Computed values

r²SCAN gives Zr<sub>2</sub>GeSiO<sub>8</sub> (I-4) (remark: doubtful: the result may have an error that comes from the set-up or the analysis) a mean distance from the Zr site to its first shell of neighbours of 2.177 Å. PBE+D3(BJ) gives Zr2SSeTe2 (#156) (remark: doubtful: the result may have an error that comes from the set-up or the analysis) a mean distance from the Zr site to its first shell of neighbours of 2.705 Å. r²SCAN gives MgZnZr2O6 (Cm) a mean distance from the Zr site to its first shell of neighbours of 2.134 Å. GGA-PBEsol gives BaZr<sub>2</sub>O<sub>5</sub> (C2/m) a mean distance from the Zr site to its first shell of neighbours of 2.105 Å. GGA-PBEsol predicts that ZrMoN<sub>2</sub> (P-6) (remark: doubtful) has a mean distance from the Zr site to its first shell of neighbours of 2.192 Å. r²SCAN gives Zr<sub>3</sub>WGe<sub>3</sub>Si<sub>5</sub> (P2) a mean distance from the Zr site to its first shell of neighbours of 2.934 Å. GGA-PBEsol gives SnZr<sub>2</sub>CGe<sub>2</sub> (P3m1) (remark: doubtful: the result may have an error that comes from the set-up or the analysis) a mean distance from the Zr site to its first shell of neighbours of 2.502 Å. GGA-PBEsol predicts that Zr<sub>3</sub>Si<sub>5</sub>C<sub>4</sub>Ge<sub>4</sub> (Pm) has a mean distance from the Zr site to its first shell of neighbours of 2.313 Å.